Relaxed structures from a DFT study of Si on Hf's site near the interface of monoclinic HfO2(001) on amorphous SiO2

They can include metastable forms and reference structures, such as a clean host or a free molecule. Learned potentials proposed many of the starting structures, and made any amorphous part.

A periodic cell (Hf49O178Si40, charge -2), relaxed in r2SCAN:
267
Lattice="11.4649 0 0 0.1224 11.5557 0 0 0 26.6217" pbc="T T T"
O 10.499 1.831 0.114
O 0.527 4.08 0.058
O 2.878 8.641 0.093
O 7.933 8.83 0.116
O 3.457 11.32 0.082
O 1.162 6.728 0.179
O 6.181 4.165 0.311
O 2.778 2.297 0.511
O 9.629 5.3 0.511
O 0.585 9.307 0.514
O 7.453 0.245 0.635
Hf 5.673 11.404 0.731
O 5.448 7.012 0.774
Hf 3.537 6.777 0.974
Hf 9.995 9.011 0.991
Hf 0.784 2.226 1.241
Hf 7.778 4.479 1.272
Hf 9.125 0.777 1.425
Hf 4.752 3.193 1.406
Hf 0.137 5.581 1.591
Hf 2.416 10.097 1.562
O 3.626 4.886 1.735
Hf 6.829 7.971 1.7
O 1.199 0.309 1.771
O 8.33 2.676 1.821
O 5.874 9.718 1.892
O 10.633 7.345 1.994
O 5.489 1.436 2.364
O 10.141 10.678 2.4
O 0.925 3.771 2.543
O 7.758 6.155 2.478
O 3.308 8.353 2.563
O 8.625 8.66 2.727
O 10.826 1.737 2.751
O 6.31 4.004 2.836
O 1.707 6.274 2.782
O 3.886 10.969 2.754
O 3.571 2.855 3.236
O 10.336 5.106 3.226
O 8.159 0.552 3.297
O 1.265 9.735 3.27
O 5.909 7.578 3.513
Hf 0.226 0.001 3.68
Hf 7.163 2.289 3.725
Hf 2.63 4.616 3.707
Hf 9.504 6.966 3.734
Hf 4.855 9.35 3.763
Hf 3.988 1.049 4.051
Hf 1.791 7.925 4.141
Hf 8.687 10.292 4.126
Hf 10.875 3.346 4.183
Hf 6.338 5.677 4.209
O 1.953 0.788 4.394
O 8.873 3.02 4.523
O 4.339 5.386 4.461
O 6.672 10.034 4.452
O 11.246 7.54 4.556
O 5.889 1.308 5.046
O 10.57 10.55 5.05
O 1.331 3.63 5.085
O 8.252 5.922 5.131
O 3.666 8.246 5.154
O 4.389 10.728 5.332
O 11.168 1.466 5.351
O 6.626 3.776 5.402
O 2.077 6.069 5.383
O 8.976 8.383 5.373
O 3.618 2.024 5.912
O 1.375 8.96 5.904
O 8.3 11.291 5.94
O 10.515 4.362 5.975
O 5.977 6.567 6.066
Hf 1.609 1.729 6.311
Hf 6.293 10.958 6.315
Hf 8.499 4.03 6.396
Hf 3.937 6.336 6.392
Hf 10.869 8.601 6.365
Hf 9.911 0.422 6.761
Hf 5.333 2.746 6.765
Hf 0.801 5.052 6.81
Hf 7.729 7.324 6.827
Hf 3.121 9.637 6.763
O 2.151 11.432 7.02
O 4.373 4.519 7.13
O 6.746 9.111 7.069
O 8.99 2.229 7.171
O 11.333 6.838 7.237
O 10.886 10.258 7.649
O 6.247 1.022 7.685
O 1.665 3.342 7.676
O 8.613 5.617 7.795
O 4.036 7.93 7.758
O 4.803 10.507 7.907
O 0.135 1.276 7.967
O 7.039 3.597 8.017
O 2.439 5.901 7.988
O 9.378 8.17 8.031
O 2.008 9.274 8.468
O 8.855 0.086 8.557
O 4.324 2.436 8.554
O 11.213 4.691 8.679
O 6.723 7.037 8.685
Hf 5.713 8.817 8.937
Hf 1.117 11.08 8.895
Hf 7.906 1.872 9.002
Hf 3.336 4.226 9.041
Hf 10.269 6.495 9.119
Hf 4.724 0.592 9.31
Hf 0.238 2.864 9.409
Hf 9.421 9.805 9.378
Hf 7.143 5.176 9.486
Hf 2.527 7.505 9.467
O 2.737 0.144 9.661
O 7.428 9.54 9.704
O 5.164 4.895 9.813
O 9.67 2.454 9.904
O 0.554 7.098 9.939
O 2.107 3.039 10.189
O 11.296 10.1 10.218
O 6.561 0.899 10.349
O 4.512 7.823 10.373
O 9.042 5.361 10.466
O 2.979 5.747 10.521
O 5.198 10.282 10.483
O 0.468 0.937 10.554
O 7.347 3.304 10.59
O 9.713 7.903 10.718
O 4.238 1.581 11.046
O 2.141 8.789 11.08
O 8.998 10.94 11.121
O 11.386 3.655 11.44
O 6.743 6.114 11.476
Hf 2.3 1.193 11.551
Hf 9.16 3.525 11.648
Hf 4.706 6.017 11.564
Hf 7.085 10.457 11.616
Hf 0.22 8.179 11.775
Hf 3.883 9.518 11.844
Hf 10.771 11.465 11.853
Hf 5.883 2.199 12.003
O 4.658 3.909 12.305
Hf 8.451 7.002 12.31
O 7.598 8.734 12.334
O 2.997 11.118 12.395
Si 1.193 4.088 12.457
O 11.003 9.752 12.731
O 9.623 1.651 12.82
O 7.291 0.522 12.931
O 2.164 2.688 12.962
O 1.514 7.136 12.96
O 4.087 7.873 12.998
O 7.536 2.998 13.076
O 9.275 4.848 13.134
O 10.5 6.93 13.108
O 5.494 10.341 13.084
O 0.633 0.598 13.172
Si 3.325 4.007 13.317
O 4.936 1.378 13.577
O 3.705 5.663 13.604
Si 8.217 1.637 13.66
O 0.344 4.564 13.772
Si 2.877 7.071 13.752
Si 10.513 5.503 13.949
Si 5.225 11.468 14.232
O 8.128 6.907 14.334
O 1.622 9.847 14.357
Si 0.871 11.311 14.52
O 3.685 3.459 14.812
O 3.995 10.9 15.118
O 10.845 11.04 15.154
O 8.142 1.671 15.292
O 2.551 7.532 15.287
O 6.204 0.044 15.426
O 9 9.118 15.482
O 10.366 5.386 15.561
Si 1.658 8.84 15.634
O 1.619 0.491 15.696
Si 8.251 7.682 15.714
O 0.093 8.608 15.979
Si 10.38 9.743 16.009
Si 6.79 1.333 16.178
Si 4.421 3.534 16.223
O 5.795 2.637 16.256
Si 2.962 11.151 16.306
O 6.787 7.891 16.353
O 4.639 5.112 16.582
O 2.38 9.707 16.815
O 9.043 6.962 16.982
Si 10.24 5.888 17.08
O 3.388 2.989 17.355
O 10.181 10.224 17.528
O 3.495 0.363 17.563
O 0.176 6.544 17.557
O 4.589 7.659 17.583
O 7.102 0.836 17.702
Si 6.082 8.304 17.725
Si 4.206 6.088 17.799
O 6.285 9.891 17.872
O 9.977 4.74 18.243
O 2.645 5.988 18.167
Si 3.069 1.739 18.303
O 1.499 1.677 18.677
Si 6.969 11.111 18.683
Si 1.213 6.373 18.771
O 5.07 5.556 19.07
O 6.659 7.661 19.121
Si 10.009 10.585 19.069
O 10.703 0.384 19.391
O 8.412 10.735 19.36
O 3.981 1.853 19.63
O 1.295 7.742 19.613
Si 10.7 4.404 19.683
O 0.65 5.196 19.733
Si 0.353 1.47 19.801
O 5.874 11.406 19.839
O 10.997 2.846 19.934
Si 6.136 6.378 19.951
O 10.697 9.416 19.974
O 7.388 5.437 20.3
O 1.784 10.155 20.436
Si 0.698 8.94 20.49
Si 4.779 0.862 20.623
O 9.8 4.859 20.955
O 1.107 1.024 21.189
O 5.382 6.769 21.351
O 3.621 0.085 21.496
O 5.829 1.734 21.482
Si 8.322 5.029 21.55
Si 2.153 11.28 21.558
O 5.187 4.183 21.971
O 0.563 8.488 22.048
O 7.729 3.622 22.163
Si 6.23 3.008 22.365
Si 5.002 5.704 22.508
O 8.292 6.235 22.657
O 1.704 10.638 23.004
O 3.527 5.84 23.096
Si 0.748 9.351 23.404
O 5.994 5.872 23.776
O 6.053 2.467 23.89
O 10.769 9.818 23.939
Si 7.388 6.633 23.964
O 10.123 0.701 24.339
O 7.097 8.188 24.254
O 11.243 2.979 24.423
O 1.716 4.673 24.373
O 8.274 10.414 24.508
O 3.529 1.444 24.591
Si 3.225 5.188 24.564
O 1.345 8.431 24.591
O 10.71 5.496 24.751
Si 9.804 10.763 24.811
Si 4.811 2.437 24.909
O 4.162 3.907 24.917
Si 0.334 4.356 25.074
Si 11.095 1.605 25.217
O 8.143 6.03 25.266
Si 7.263 9.423 25.316
O 1.13 1.049 25.656
O 3.457 6.237 25.709
O 5.934 10.21 25.733
Si 9.678 6.217 25.765
Si 2.761 1.091 25.982
O 10.13 7.727 25.99
Si 1.38 8.219 26.193
O 5.224 1.84 26.375
O 9.977 10.756 26.424

A periodic cell (Hf49O178Si40, charge +1, net moment 1 μB), relaxed in r2SCAN:
267
Lattice="11.4649 0 0 0.1224 11.5557 0 0 0 26.6217" pbc="T T T"
O 0.504 4.073 0.036
O 10.468 1.826 0.08
O 2.865 8.642 0.061
O 7.917 8.842 0.1
O 3.425 11.315 0.078
O 1.179 6.718 0.207
O 6.103 4.162 0.288
O 2.752 2.29 0.489
O 9.616 5.283 0.53
O 0.567 9.29 0.49
O 7.431 0.252 0.601
Hf 5.658 11.398 0.648
O 5.462 7.008 0.714
Hf 3.551 6.781 0.886
Hf 9.97 9.012 0.951
Hf 0.753 2.229 1.199
Hf 7.716 4.497 1.219
Hf 9.098 0.79 1.379
Hf 4.68 3.191 1.362
Hf 2.374 10.089 1.527
Hf 0.104 5.578 1.569
O 3.568 4.914 1.729
Hf 6.8 7.997 1.663
O 1.153 0.304 1.755
O 8.271 2.693 1.797
O 5.816 9.73 1.872
O 10.6 7.35 1.99
O 5.437 1.449 2.356
O 10.095 10.692 2.38
O 0.876 3.768 2.524
O 7.716 6.167 2.452
O 3.251 8.34 2.544
O 10.779 1.747 2.724
O 8.584 8.673 2.71
O 6.258 4.028 2.811
O 3.812 10.958 2.774
O 1.608 6.262 2.855
O 3.5 2.856 3.199
O 10.291 5.115 3.23
O 8.104 0.56 3.269
O 1.21 9.732 3.26
O 5.854 7.582 3.479
Hf 0.292 11.551 3.63
Hf 7.107 2.295 3.662
Hf 2.589 4.624 3.678
Hf 9.461 6.971 3.693
Hf 4.797 9.348 3.729
Hf 3.938 1.057 3.996
Hf 10.822 3.353 4.13
Hf 1.735 7.936 4.116
Hf 8.623 10.304 4.077
Hf 6.284 5.692 4.154
O 1.895 0.791 4.381
O 8.818 3.027 4.508
O 4.283 5.407 4.464
O 6.609 10.037 4.453
O 11.187 7.573 4.558
O 5.831 1.315 5.034
O 10.498 10.552 5.031
O 1.267 3.649 5.074
O 8.184 5.932 5.111
O 3.609 8.257 5.145
O 11.104 1.469 5.333
O 4.333 10.733 5.346
O 6.561 3.785 5.376
O 2.033 6.087 5.448
O 8.899 8.393 5.357
O 3.553 2.062 5.856
O 1.327 8.988 5.927
O 8.229 11.309 5.925
O 10.463 4.376 5.963
O 5.92 6.595 6.049
Hf 1.558 1.74 6.244
Hf 8.441 4.048 6.333
Hf 10.802 8.646 6.316
Hf 6.235 10.971 6.292
Hf 3.9 6.366 6.371
Hf 9.836 0.44 6.703
Hf 5.275 2.74 6.679
Hf 3.074 9.678 6.72
Hf 0.74 5.054 6.763
Hf 7.664 7.352 6.774
O 2.109 11.474 7.043
O 4.302 4.521 7.106
O 6.662 9.129 7.094
O 8.915 2.257 7.177
O 11.292 6.862 7.212
O 10.821 10.303 7.625
O 6.167 1.055 7.69
O 1.594 3.341 7.672
O 3.952 7.981 7.748
O 8.532 5.643 7.767
O 0.029 1.284 7.939
O 6.94 3.62 7.994
O 9.316 8.21 7.998
O 4.737 10.548 7.952
O 2.42 5.904 8.118
O 8.757 0.117 8.548
O 4.191 2.407 8.473
O 1.982 9.35 8.527
O 11.115 4.711 8.636
O 6.64 7.046 8.69
Hf 3.292 4.176 8.94
Hf 5.636 8.824 8.927
Hf 1.048 11.159 8.88
Hf 7.791 1.885 8.953
Hf 10.221 6.533 9.007
Hf 4.638 0.624 9.316
Hf 11.489 2.85 9.3
Hf 9.36 9.868 9.331
Hf 7.068 5.178 9.402
Hf 2.411 7.62 9.404
O 2.653 0.298 9.709
O 7.352 9.566 9.722
O 5.01 4.946 9.786
O 9.548 2.475 9.883
O 0.486 7.173 9.884
O 1.867 3.236 10.229
O 11.217 10.208 10.158
O 6.442 0.884 10.377
O 8.942 5.428 10.415
O 4.361 7.708 10.368
O 5.081 10.194 10.544
O 0.435 1.018 10.568
O 7.263 3.332 10.578
O 9.65 7.939 10.631
O 2.705 5.372 10.9
O 4.149 1.868 11.008
O 2.108 8.679 11.172
O 8.961 10.902 11.175
O 11.28 3.681 11.315
O 6.664 6.103 11.429
Si 1.421 4.333 11.523
Hf 4.687 5.972 11.535
Hf 2.282 1.224 11.59
Hf 9.132 3.569 11.635
Hf 7.032 10.441 11.625
Hf 0.198 8.084 11.842
Hf 10.765 11.478 11.845
Hf 5.882 2.208 12.005
Hf 8.454 7.042 11.98
Hf 3.859 9.389 11.957
O 0.565 5.565 12.239
O 7.493 8.666 12.337
O 3.006 11.086 12.259
O 4.753 4.104 12.644
O 2.211 3.317 12.696
O 11.133 9.778 12.661
O 9.604 1.671 12.782
O 7.221 0.59 12.893
O 4.004 7.497 13.012
O 7.54 3.039 13.069
O 9.273 4.975 13.073
O 5.455 10.277 13.148
O 0.735 0.692 13.159
O 10.201 7.226 13.188
O 1.355 7.399 13.323
O 4.82 1.325 13.465
Si 8.209 1.659 13.645
Si 3.44 3.939 13.631
O 2.96 5.416 14.02
Si 2.744 7.001 13.97
Si 9.813 5.985 14.202
Si 5.195 11.477 14.243
O 1.68 9.931 14.413
Si 0.916 11.387 14.528
O 8.409 6.652 14.76
O 3.7 3.169 14.997
O 3.966 10.968 15.137
O 10.859 11.068 15.061
O 8.176 1.669 15.268
O 6.2 0.116 15.387
O 2.681 7.676 15.444
O 10.61 5.402 15.491
O 9.077 9.098 15.63
O 1.62 0.599 15.715
Si 1.724 8.956 15.73
Si 8.464 7.654 16.046
O 0.161 8.701 16.073
Si 10.452 9.84 16.059
Si 6.849 1.336 16.206
O 5.895 2.662 16.331
Si 4.498 3.501 16.377
Si 2.975 11.281 16.356
O 4.654 5.119 16.503
O 6.977 7.75 16.577
O 2.397 9.858 16.904
Si 10.55 5.811 17.108
O 9.398 6.95 17.176
O 3.599 0.495 17.546
O 0.533 6.399 17.477
O 10.283 10.47 17.515
O 3.523 3.085 17.59
O 4.692 7.661 17.598
O 7.188 0.81 17.698
Si 4.371 6.072 17.803
Si 6.163 8.314 17.845
O 6.392 9.899 17.839
O 10.243 4.667 18.246
Si 3.164 1.772 18.447
O 2.886 5.933 18.374
Si 7.058 11.1 18.706
O 1.591 1.657 18.766
Si 1.417 6.354 18.834
O 5.395 5.505 18.921
Si 10.106 10.654 19.101
O 6.701 7.752 19.274
O 8.501 10.735 19.374
O 10.777 0.427 19.542
O 1.405 7.784 19.559
O 4.066 1.799 19.77
Si 10.861 4.411 19.768
O 0.775 5.256 19.831
O 5.946 11.357 19.844
Si 0.473 1.474 19.932
O 10.803 9.415 19.884
Si 6.255 6.364 19.977
O 11.175 2.874 20.08
O 7.525 5.478 20.361
Si 0.786 8.953 20.464
O 1.872 10.166 20.464
Si 4.892 0.783 20.717
O 9.9 4.87 20.988
O 1.257 1.014 21.292
O 5.354 6.666 21.298
O 5.982 1.633 21.545
Si 8.427 5.015 21.611
Si 2.266 11.236 21.631
O 3.87 11.551 21.59
O 5.249 4.089 21.934
O 0.589 8.482 22.009
O 7.81 3.602 22.191
Si 6.321 2.958 22.384
Si 5.015 5.603 22.465
O 8.367 6.192 22.747
O 3.532 5.735 23.034
O 1.774 10.571 23.05
Si 0.767 9.308 23.389
O 6 5.809 23.736
O 6.08 2.472 23.922
O 10.795 9.802 23.925
Si 7.376 6.579 23.988
O 10.106 0.683 24.304
O 7.074 8.137 24.259
O 11.222 2.97 24.392
O 1.68 4.689 24.353
Si 3.204 5.154 24.517
O 8.279 10.369 24.466
O 3.526 1.413 24.569
O 1.315 8.349 24.573
O 10.661 5.475 24.749
Si 9.805 10.74 24.772
Si 4.802 2.418 24.887
O 4.119 3.871 24.922
Si 0.303 4.347 25.047
Si 11.07 1.595 25.178
O 8.083 5.995 25.339
Si 7.257 9.398 25.274
O 1.105 1.053 25.645
O 3.456 6.231 25.642
O 5.929 10.197 25.689
Si 9.642 6.189 25.773
Si 2.738 1.081 25.952
O 10.103 7.699 25.994
Si 1.365 8.196 26.173
O 5.194 1.819 26.365
O 9.96 10.749 26.395

A periodic cell (Hf49O178Si40, charge +2), relaxed in HSE06:
267
Lattice="11.4649 0 0 0.1224 11.5557 0 0 0 26.6217" pbc="T T T"
O 10.475 1.834 0.102
O 0.51 4.083 0.052
O 2.872 8.65 0.076
O 7.927 8.836 0.094
O 3.432 11.326 0.098
O 1.2 6.732 0.233
O 6.118 4.152 0.313
O 2.766 2.301 0.508
O 9.609 5.294 0.528
O 0.577 9.298 0.505
O 7.44 0.263 0.614
Hf 5.678 11.397 0.624
O 5.468 7.015 0.73
Hf 3.557 6.787 0.881
Hf 9.981 9.018 0.952
Hf 0.764 2.238 1.209
Hf 7.723 4.502 1.241
Hf 9.104 0.801 1.395
Hf 4.683 3.195 1.371
Hf 2.379 10.098 1.541
Hf 0.103 5.591 1.576
Hf 6.803 8.015 1.663
O 1.166 0.316 1.782
O 8.278 2.7 1.826
O 3.579 4.928 1.756
O 5.812 9.743 1.878
O 10.605 7.36 2.01
O 5.439 1.468 2.373
O 10.098 10.705 2.401
O 0.873 3.783 2.538
O 7.717 6.182 2.466
O 3.247 8.352 2.563
O 10.794 1.756 2.739
O 8.589 8.686 2.714
O 6.273 4.04 2.832
O 3.808 10.962 2.803
O 1.602 6.266 2.879
O 3.494 2.859 3.208
O 10.283 5.121 3.23
O 8.11 0.569 3.283
O 1.21 9.739 3.271
O 5.859 7.595 3.484
Hf 0.177 0 3.636
Hf 7.11 2.299 3.667
Hf 2.595 4.63 3.679
Hf 9.463 6.978 3.692
Hf 4.799 9.354 3.733
Hf 3.937 1.065 4.005
Hf 10.824 3.365 4.136
Hf 1.734 7.944 4.124
Hf 8.626 10.314 4.086
Hf 6.281 5.707 4.159
O 1.897 0.795 4.414
O 8.822 3.033 4.533
O 4.284 5.415 4.488
O 6.614 10.052 4.468
O 11.186 7.582 4.581
O 5.826 1.326 5.051
O 1.263 3.659 5.095
O 8.177 5.948 5.126
O 10.499 10.565 5.057
O 3.604 8.268 5.163
O 11.111 1.484 5.348
O 6.567 3.793 5.394
O 8.903 8.405 5.363
O 4.339 10.734 5.362
O 2.038 6.098 5.47
O 3.555 2.075 5.87
O 1.329 9.006 5.938
O 8.238 11.328 5.937
O 10.463 4.408 5.959
O 5.92 6.611 6.057
Hf 1.564 1.754 6.25
Hf 8.447 4.068 6.328
Hf 10.807 8.669 6.312
Hf 6.242 10.992 6.288
Hf 3.906 6.381 6.375
Hf 9.842 0.47 6.709
Hf 5.277 2.757 6.687
Hf 3.076 9.689 6.728
Hf 0.736 5.074 6.763
Hf 7.663 7.372 6.77
O 4.299 4.535 7.131
O 6.662 9.143 7.106
O 2.105 11.48 7.075
O 8.936 2.289 7.207
O 11.301 6.884 7.236
O 6.176 1.08 7.705
O 1.597 3.372 7.699
O 10.822 10.33 7.661
O 8.529 5.668 7.782
O 3.947 7.998 7.768
O 0.047 1.31 7.957
O 6.95 3.64 8.01
O 9.322 8.228 7.995
O 4.745 10.561 7.954
O 2.422 5.926 8.148
O 8.775 0.15 8.55
O 4.19 2.417 8.482
O 11.099 4.721 8.63
O 1.976 9.345 8.551
O 6.63 7.058 8.697
Hf 3.274 4.172 8.932
Hf 5.631 8.834 8.914
Hf 1.05 11.16 8.879
Hf 7.813 1.911 8.957
Hf 10.219 6.542 8.991
Hf 4.648 0.634 9.312
Hf 0.046 2.88 9.322
Hf 9.348 9.892 9.314
Hf 7.069 5.198 9.398
Hf 2.4 7.62 9.425
O 2.657 0.29 9.718
O 7.359 9.581 9.714
O 5 4.961 9.806
O 9.575 2.499 9.942
O 0.477 7.149 9.934
O 11.242 10.125 10.218
O 1.888 3.208 10.265
O 6.461 0.896 10.369
O 8.926 5.476 10.43
O 4.321 7.707 10.392
O 5.093 10.195 10.535
O 0.426 1.01 10.554
O 7.288 3.36 10.59
O 9.645 7.992 10.625
O 2.663 5.365 10.922
O 4.176 1.833 11.014
O 8.962 10.964 11.123
O 2.069 8.738 11.227
O 11.333 3.816 11.328
Hf 4.698 5.959 11.523
O 6.657 6.151 11.454
Hf 2.297 1.225 11.573
Hf 9.139 3.625 11.649
Si 1.46 4.326 11.584
Hf 7.048 10.467 11.602
Hf 11.541 8.365 11.672
Hf 10.595 0.044 11.846
Hf 5.916 2.201 11.995
Hf 8.455 7.066 12.01
Hf 3.866 9.429 11.957
O 7.542 8.709 12.336
O 3.025 11.111 12.291
O 4.808 4.045 12.602
O 2.27 3.265 12.706
O 0.819 5.496 12.728
O 11.009 9.915 12.722
O 9.619 1.726 12.818
O 1.419 6.79 12.769
O 7.258 0.618 12.884
O 3.937 7.537 13.006
O 0.73 0.714 13.142
O 7.567 3.071 13.078
O 9.282 5.072 13.065
O 10.376 7.254 13.075
O 5.486 10.279 13.114
O 4.859 1.314 13.458
Si 3.532 3.839 13.618
Si 8.213 1.69 13.669
Si 2.726 6.852 13.838
O 3.16 5.35 14.016
Si 9.914 6.083 14.149
Si 5.211 11.461 14.225
O 1.576 9.875 14.313
Si 0.876 11.373 14.486
O 8.522 6.855 14.617
O 3.745 3.088 14.991
O 3.971 10.893 15.071
O 10.829 11.142 15.078
O 2.289 7.535 15.202
O 8.159 1.661 15.284
O 6.197 0.083 15.382
O 10.647 5.498 15.463
Si 1.576 8.919 15.636
O 1.633 0.498 15.675
O 8.982 9.243 15.717
Si 8.443 7.74 15.995
O 11.494 8.753 16.033
Si 10.384 9.952 16.096
Si 6.848 1.282 16.231
Si 2.978 11.164 16.297
O 5.888 2.593 16.39
Si 4.483 3.409 16.407
O 4.628 5.019 16.541
O 6.935 7.733 16.474
O 2.404 9.709 16.771
Si 10.527 5.875 17.093
O 9.341 6.977 17.108
O 3.559 0.351 17.521
O 0.47 6.516 17.511
O 4.673 7.573 17.533
O 3.456 2.949 17.552
O 10.328 10.572 17.556
O 7.193 0.717 17.701
Si 4.327 6 17.81
Si 6.138 8.24 17.787
O 6.359 9.825 17.848
O 10.234 4.701 18.194
O 2.818 5.907 18.313
Si 3.119 1.634 18.417
O 1.553 1.498 18.75
Si 7.044 11.016 18.717
Si 1.389 6.383 18.841
O 5.304 5.448 18.963
Si 10.096 10.641 19.148
O 6.692 7.649 19.192
O 8.486 10.64 19.374
O 1.459 7.786 19.605
O 10.709 0.412 19.677
O 4.044 1.694 19.717
Si 10.844 4.406 19.718
O 0.732 5.283 19.815
Si 0.455 1.442 19.947
O 10.82 9.38 19.863
O 5.95 11.295 19.864
O 11.21 2.876 19.983
Si 6.226 6.308 19.963
O 7.49 5.413 20.331
Si 0.796 8.952 20.485
O 1.856 10.183 20.482
Si 4.884 0.737 20.708
O 9.867 4.814 20.937
O 1.263 1.032 21.308
O 5.365 6.661 21.294
O 5.955 1.637 21.503
Si 8.406 4.973 21.579
Si 2.26 11.247 21.65
O 3.867 11.536 21.608
O 5.249 4.092 21.949
O 0.583 8.494 22.028
O 7.798 3.57 22.181
Si 6.306 2.939 22.369
Si 5.023 5.609 22.47
O 8.361 6.168 22.695
O 3.542 5.739 23.043
O 1.768 10.581 23.064
Si 0.769 9.318 23.405
O 6.011 5.835 23.73
O 6.064 2.431 23.899
Si 7.402 6.585 23.95
O 10.8 9.81 23.946
O 7.119 8.145 24.23
O 10.123 0.692 24.326
O 11.223 2.98 24.415
O 1.702 4.666 24.367
Si 3.221 5.147 24.52
O 8.291 10.385 24.475
O 3.517 1.418 24.584
O 1.32 8.365 24.591
O 10.698 5.492 24.762
Si 9.813 10.752 24.785
Si 4.803 2.41 24.883
O 4.146 3.872 24.922
Si 0.321 4.351 25.06
Si 11.076 1.609 25.201
O 8.117 6.006 25.294
Si 7.278 9.392 25.262
O 1.112 1.083 25.688
O 3.462 6.216 25.652
O 5.948 10.184 25.687
Si 9.656 6.194 25.768
Si 2.749 1.095 25.975
O 10.125 7.697 26.018
Si 1.373 8.206 26.186
O 5.193 1.818 26.365
O 9.962 10.755 26.409
